compound; case; functional; remark; thermodynamic energy threshold E_thr at 0 K [eV]
electron-induced heterolytic cleavage SiFBr₃ → SiBr₃⁺ + F⁻ in the gas phase; -; B2GP-PLYP-D3(BJ)//ωB97X-D3(BJ); not checked against measurements; 10.53
the gas-phase dissociative electron attachment e⁻ + CuH(vtms) → Cu(vtms)⁻ (as loosely held pieces) + H; vtms: vinyltrimethylsilane; r2SCAN-D4//ωB97X-D3(BJ); not checked against measurements; 2.80
the gas-phase dissociative electron attachment e⁻ + GaBr3(py) → GaBr3⁻ + pyridine; py: pyridine; ωB97M-V//ωB97X-D3(BJ); not checked against measurements; -0.63
gas-phase ion-pair formation e⁻ + Rh(PMe3) → Rh⁻ + PMe3⁺ + e⁻; -; B2GP-PLYP-D3(BJ)//ωB97X-D3(BJ); "not checked against measurements; an atom's spin-orbit lowering may be too small"; 9.14
appearance of I⁺ from gaseous BFI under electron impact (co-products: BF + 2 e⁻); -; CCSD(T)//ωB97X-D3(BJ); not checked against measurements; 11.36
gas-phase dissociative electron attachment e⁻ + Mo(CO)(PMe3) → Mo(CO)⁻ + PMe3; -; r2SCAN-D4//ωB97X-D3(BJ); "not checked against measurements; a ground state's spin is unsure"; 0.92
gas-phase dissociative ionization e⁻ + InH3(OMe2) → InH3⁺ (as loosely held pieces) + Me2O + 2 e⁻; -; r2SCAN-D4//ωB97X-D3(BJ); not checked against measurements; 10.09
gas-phase negative-ion formation process SO + e⁻ → O + S⁻; -; CCSD(T)//ωB97X-D3(BJ); not checked against measurements; 3.21